We ran HSE on the germanium–oxygen complex (GeSi–OC) in 4H-CSi (minimum-energy configuration at every charge state) (remark: not checked against measurements) and found that its change in defect formation energy at -1.5% volumetric strain under hydrostatic deformation, charge state +2, Fermi level at the VBM is 36 meV, its change in defect formation energy at +1.5% volumetric strain under hydrostatic deformation, charge state +2, Fermi level at the VBM is -36 meV, its strain-induced shift in formation energy under -2% in-plane biaxial strain on (001), q = +2, EF = E_VBM is 214 meV, its strain-induced shift in formation energy under +2% in-plane biaxial strain on (001), q = +2, EF = E_VBM is 106 meV, its E_form(ε = -1%) − E_form(ε = 0), uniaxial σ ∥ [100], q = +2, EF = EV, lowest-energy orientation is 146 meV and its E_form(ε = +1%) − E_form(ε = 0), uniaxial σ ∥ [100], q = +2, EF = EV, lowest-energy orientation is 57 meV.